{"formula": "α-cristobalite SiO2(101) with 4.9 single silanols per nm²", "case": "band of the O-H stretch of weakly hydrogen-bonded OH bonded to Si (the lower in wavenumber of 2 such; 2 modes per cell) at the reacting site before the step O-H* + HfI4 → O-HfI3* + HI, 1.6 nm² cell", "xc": "rev-vdW-DF2", "remark": "not checked against measurements", "infrared band strength per cell for out-of-plane polarisation [km/mol]": 34}
{"formula": "NH2/NH-terminated β-Si3N4(0001) (6.0 NH2 nm⁻², 6.0 NH nm⁻²)", "case": "band of the N-H stretch of weakly hydrogen-bonded NH bonded to two Si (one mode per cell) at the reacting site after the step N-H* + MoCl5 → N-MoCl4* + HCl, cell area 1.5 nm²", "xc": "DFT-PBEsol", "remark": "not checked against measurements; other bonds also changed, which the equation doesn't show; the product may have lower forms", "infrared band strength per cell for out-of-plane polarisation [km/mol]": 24}